Task: estimate the PET-OMat-S (machine-learned potential) result for Sc2InYN4 (P2/m, #10).
Answer: Hill-averaged shear modulus G_H 110.0 GPa, Hill-averaged Young's modulus 272.2 GPa, ν (Hill average) 0.238, longitudinal acoustic velocity (polycrystalline average) 7.480 km/s, transverse wave speed c_T in a polycrystalline solid 4.388 km/s and θ_D from the mean sound velocity 620.6 K

Q: What does GGA-PBEsol give for L12 Mn3Pt (Pm-3m, #221) (under uniaxial strain of +1.2% in the [110] direction) (remark: doubtful)?
A: The average DOS within approximately ±0.2 eV of the Fermi level is 0.616 states/eV per atom, the mean Fermi velocity ⟨v_F⟩ is 3.769 10⁵ m/s, the spin polarisation of the electronic states near the Fermi level is -15.23 %, the maximum local spin moment is 2.667 μB, the strain-induced change in total energy is -135.6 meV atom⁻¹ and the applied uniaxial stress (σ > 0 for tension) is -0.620 GPa.
In experiments on unstrained Mn3Pt (Cu3Au type, Pm-3m), the ordered moment is 3 μB (for Mn, 77 K, atomically ordered).

Q: What does GGA-PBEsol give for Hf2Zr3TaCu2 (I4mm)?
A: The average DOS within approximately ±0.4 eV of the Fermi level is 0.921 states/eV per atom, the Hill-averaged shear modulus G_H is 46.22 GPa, the Hill-averaged Young's modulus is 123.7 GPa, the highest Gamma-point phonon wavenumber of the calculated cell is 200.8 cm⁻¹, the energy of mixing ΔE_mix (reference states: HfZr2Cu and HfTa2Cu, both in space group P4/mmm) is 24.20 meV atom⁻¹ and the ν (Hill average) is 0.338.

Q: What does GFN1-xTB (tight binding) give for Ge7Si3 (R3m) (remark: without LO-TO splitting)?
A: The ω_max(Γ) is 376 cm⁻¹.

Q: What does MACE-MPA-0 (machine-learned potential) give for Sc4SnO2Se (P-6m2, #187)?
A: The bulk modulus B is 97 GPa.

Task: estimate the r2SCAN+D3(BJ)-ATM result for YTiHfIr2 (I-4m2, #119).
Answer: average volume per atom 20 Å³/atom

Task: estimate the PET-OMat-S (machine-learned potential) result for ordered BaSe0.8Te0.2 (Immm, #71).
Answer: enthalpy of formation -2.0 eV/atom

Q: What does PET-OMat-S (machine-learned potential) give for Ir2CdAl (P4/mmm, #123)?
A: The frequency of the lowest Γ-point optical mode (negative values denote imaginary frequencies) is 94.68 cm⁻¹.

Q: What does HSE06 give for V2CuCS2 (P3m1, #156)?
A: The average volume per atom is 13 Å³/atom.

Q: What does HSE06 give for CaAg5Ga (I-4m2, #119)?
A: The theoretical bandgap energy is 0.0 eV.

Task: estimate the r²SCAN result for Ga6PAs5 (C222, #21) (remark: without LO-TO splitting).
Answer: ω_max(Γ) 350 cm⁻¹

Q: What does optB88-vdW give for Pb2SnGeP4 (I-4)?
A: The theoretical minimum direct band gap is 0.305 eV.

Task: estimate the HSE06 result for YInSi2O7 (C2, #5).
Answer: theoretical bandgap energy 5.5 eV

Q: What does GGA-PBEsol give for K2Li2HfSe4 (C2/m, #12)?
A: The enthalpy of formation is -1.3 eV/atom.

Task: estimate the WC result for YCdGa (P63mc, #186) (P = 4 GPa).
Answer: theoretical bandgap energy 0.0 eV

Task: estimate the GGA-PBEsol result for Sn3Ge11 (R3m, #160).
Answer: bulk modulus B 59 GPa

Task: estimate the LDA result for ScSi2 (P6/mmm).
Answer: average DOS within approximately ±0.2 eV of the Fermi level 0.589 states/eV per atom and mean Fermi velocity ⟨v_F⟩ 6.014 10⁵ m/s

Q: What does HSEsol give for Pt5SnP (P4/mmm)?
A: The average DOS within approximately ±0.2 eV of the Fermi level is 0.278 states/eV per atom.

Task: estimate the rSCAN result for Cs2RuZnC6N6 (Fm-3m) (remark: doubtful: it includes the strain energy of another functional's geometry).
Answer: enthalpy of formation -0.3 eV/atom

Task: estimate the HSE06 result for Ga3BP4 (P-4m2).
Answer: enthalpy of formation -0.3 eV/atom

Q: What does PET-MAD-S 1.6 (machine-learned potential) give for RbYSTe (R3m, #160)?
A: The enthalpy of formation is -1.9 eV/atom.

Q: What does vdW-DF2 give for MgHgGe2As4 (I-4) (+2.4% uniaxial strain along [001])?
A: The frequency of the lowest Γ-point optical mode (negative values denote imaginary frequencies) is 40.43 cm⁻¹.

Task: estimate the r²SCAN result for In4PAs2Sb (I-4).
Answer: bulk modulus B 56 GPa

Task: estimate the vdW-DF3-opt2 result for K2Cd2F4BrCl (I4mm).
Answer: theoretical minimum direct band gap 2.899 eV

Task: estimate the r²SCAN result for HfTi2InB (P4/mmm, #123).
Answer: average volume per atom 17 Å³/atom

Task: estimate the PET-OMat-S (machine-learned potential) result for TiRh2 (Cmmm, #65).
Answer: average volume per atom 15 Å³/atom

Q: What does PBEsol+DMFT give for LaTiPt2Ga (I-4m2, #119)?
A: The largest persistent d-electron local moment in the paramagnet is 0.226 μB, the largest instantaneous d-shell magnetic moment is 1.614 μB and the mass enhancement m*/m is 1.111.

Task: estimate the rVV10 result for ScBiSb2Te6 (R3m, #160).
Answer: hole conductivity effective mass (directional harmonic mean) 0.195 mₑ

Task: estimate the r²SCAN result for GaAl5Sb6 (C222, #21) (remark: without LO-TO splitting).
Answer: ω_max(Γ) 340 cm⁻¹

Task: estimate the r2SCAN+D3(BJ) result for TiPt2Se6 (P-3m1, #164) (P = 4 GPa).
Answer: average DOS within approximately ±0.2 eV of the Fermi level 0.234 states/eV per atom

Q: What does r2SCAN-L give for Ca2Pd2Cd (Immm, #71)?
A: The average volume per atom is 23 Å³/atom.

Q: What does HISS give for LaZnAl (Ima2, #46)?
A: The theoretical bandgap energy is 0.0 eV.